Computed values

LDA (VWN) run on rhombohedral Sn2MgP2 (R-3m) finished: mean density of states in a window of roughly ±0.2 eV centred on EF = 0.273 states/eV per atom
HSE06+D3(BJ) run on Ti3Se4Te2 (P-6m2) finished: mean density of states in a window of roughly ±0.2 eV centred on EF = 0.172 states/eV per atom
DFT-r2SCAN run on trigonal Nb2Hf2CN (P3m1), with the lattice vectors of Ti2Nb2CN finished: mean density of states in a window of roughly ±0.2 eV centred on EF = 0.512 states/eV per atom
DFT-HSE06 run on tetragonal SnCd4Se5 (I4/mmm), +1.5% strain applied along the [110] axis finished: mean density of states in a window of roughly ±0.2 eV centred on EF = 0.086 states/eV per atom